crystal & theory & Zr-F bond length in the transition state (breaking bond) [angstrom] & TS imaginary mode frequency with a frozen slab (absolute value) [cm^-1] & net Bader charge of the adsorbate at the transition state [e] & zero-point energy contribution to the forward activation barrier [eV] \\
\hline
the reaction ZrF3* → ZrF2* + F* on Al-terminated D023-ZrAl3(110) & rev-vdW-DF2 & 3.90 & 44 & -0.91 & -0.02 \\